DFT results

boron at the commensurate interface between Cu(111) and the Ta-terminated (0001) surface of trigonal Ta2N, most stable solute position, Γ = 1/0.72 atoms/nm², 13:9 interface supercell, twisted by 13.9°, Ta2N lattice strained -1.2% and -1.2%; DFT (r2SCAN) (remark: an idealized interface, with no sites tried inside the Ta2N); closest B-Cu separation at the solute atom: 2.19 Å; closest B-Ta separation at the solute atom: 2.29 Å; B solute charge from Bader analysis: -0.53 e; Voronoi atomic volume of segregated B: 9.6 Å^3